First-principles data

## hexagonal NbKTe2 [#187], (11-20) surface plane
r2SCAN+rVV10 results
γ_surf: 0.52 J m⁻²

## tetragonal Bi4Sr9Ba3I6Br6 [#123]
hybrid DFT (HSE06) results
average volume per atom: 43.0 Å³/atom